DFT-PBEsol gives a (001) slab of tetragonal Au4Cu4Sn [I4/m] (4.3-Å-thick slab) (remark: doubtful) an E_vac − EF of 4.94 eV.

DFT-HSE06 gives the (001) surface of PdNi2Sn4 [C2/m] (10.1 Å film) an E_vac − EF of 4.35 eV.

HSE06+D3(BJ) gives an isolated sheet of monoclinic ZrSnS2Te2 [Pm] (5 ML) (remark: doubtful) an E_vac − EF of 5.64 eV.

HISS gives a (010) slab of orthorhombic AgCu2AuSn2 [Cmcm] (18.9-Å-thick slab) (remark: doubtful) an E_vac − EF of 4.60 eV.

r2SCAN+SOC predicts that the (10-10) surface of VIr3 [P63/mmc] (9.4 Å film) has an E_vac − EF of 5.21 eV.

DFT-PBEsol predicts that a slab cut parallel to the (110) plane of Ag3Al7 (~12 Å slab cut parallel to {551} of the cubic parent structure, with In occupying the outermost Al sites) has an E_vac − EF of 4.07 eV.

DFT-HSE06 gives a slab cut parallel to the (001) plane of LaPtGa2 (approximately 9 Å thick, indexed in the unit cell of the ordered structure) an E_vac − EF of 3.91 eV.

DFT-PBEsol gives a (110) film of Mn4FePtNi4 (about 9 Å thick (on the ordered crystal's own axes), with Co for the outermost Mn) an E_vac − EF of 4.50 eV.

DFT-PBEsol gives a slab cut parallel to the (11-20) plane of PdAuCuSn2 (about 9 Å thick, orientation given in the ordered crystal's axes, with bismuth in place of the outermost tin) an E_vac − EF of 4.39 eV.

DFT-HSE06 predicts that a (010) slab of monoclinic Sc6O5 [C2/m] (14.1-Å-thick slab) has an E_vac − EF of 2.88 eV.

DFT-PBEsol gives the (110) surface of Ir3Ni [Pmmm] (6.5 Å film) an E_vac − EF of 5.43 eV.

DFT-PBEsol gives a (100) slab of tetragonal IrRh3 [I4/mmm] (3.8-Å-thick slab) an E_vac − EF of 5.31 eV.

DFT-r2SCAN gives a slab cut parallel to the (100) plane of Zr2PdNi2 (about 10 Å thick, orientation given in the ordered crystal's axes, with gold in place of the outermost nickel) an E_vac − EF of 3.79 eV.

DFT-r2SCAN gives a (100) slab of orthorhombic AgAl3 [Pmmn] (4.4-Å-thick slab) (remark: doubtful) an E_vac − EF of 4.35 eV.

SG4 gives a slab cut parallel to the (001) plane of LaIr4Ge6 (approximately 9 Å thick, indexed in the unit cell of the ordered structure) an E_vac − EF of 4.59 eV.

WC gives a (11-20) slab of rhombohedral CoPt2Pd [R-3m] (8.1-Å-thick slab) an E_vac − EF of 4.83 eV.

DFT-PBEsol predicts that a (111) slab of cubic tricopper silicide (Cu3Si) [Pm-3m] (4.2-Å-thick slab) has an E_vac − EF of 4.76 eV.

DFT-r2SCAN predicts that a slab cut parallel to the (110) plane of Ti3RhPt2 (~8 Å thick ({110} of the parent tetragonal lattice), outermost Pt replaced by Au) has an E_vac − EF of 4.35 eV.

DFT-r2SCAN predicts that a (100) slab of monoclinic Sc2In2GaN5 [C2/m] (9.2-Å-thick slab) has an E_vac − EF of 5.22 eV.

HSEsol predicts that a (100) slab of orthorhombic Pd6CuZn2 [Fmmm] (8.0-Å-thick slab) has an E_vac − EF of 4.99 eV.

DFT-r2SCAN predicts that a (110) slab of cubic MnRuCoSn [F-43m] (8.6-Å-thick slab) (remark: doubtful) has an E_vac − EF of 4.42 eV.

DFT-r2SCAN predicts that a (11-20) slab of hexagonal HfPo [P63/mmc] (5.6-Å-thick slab) has an E_vac − EF of 3.65 eV.

PBEsol+SOC gives a (110) slab of orthorhombic UAu2Al2 [Cmme] (4.3-Å-thick slab) (remark: not the ground state) an E_vac − EF of 4.23 eV.

DFT-r2SCAN gives a (010) slab of monoclinic V9W [P21/m] (6.3-Å-thick slab) an E_vac − EF of 4.89 eV.

r2SCAN+rVV10 predicts that the (11-20) surface of TiCuAl [P-6m2] (8.4 Å film) has an E_vac − EF of 4.58 eV.

DFT (LDA) gives a (001) slab of monoclinic In2Te [C2/m] (12.4-Å-thick slab) (remark: doubtful) an E_vac − EF of 4.52 eV.

DFT-HSE06 predicts that a slab cut parallel to the (100) plane of Ti2Pd2Ag (approximately 15 Å thick, indexed in the unit cell of the ordered structure) (remark: doubtful: the cells may be in different spin or electronic states, so their differences needn't come from the stated change) has an E_vac − EF of 3.98 eV.

DFT-r2SCAN gives the (100) surface of CaPt2AlGe [P4/nmm] (6.1 Å film) an E_vac − EF of 3.98 eV.

DFT-r2SCAN predicts that a (10-10) slab of trigonal La2Ir [P-3m1] (3.6-Å-thick slab) has an E_vac − EF of 2.95 eV.

DFT (LDA) predicts that a (110) slab of cubic ScRhPtZn [F-43m] (8.8-Å-thick slab) has an E_vac − EF of 4.54 eV.

HISS gives a (110) slab of cubic PdAgZn2 [Fm-3m] (10.8-Å-thick slab) an E_vac − EF of 4.57 eV.

r2SCAN+SOC gives a (101) slab of tetragonal silver(II) fluoride (AgF2) [I4/mcm] (6.1-Å-thick slab) an E_vac − EF of 7.10 eV.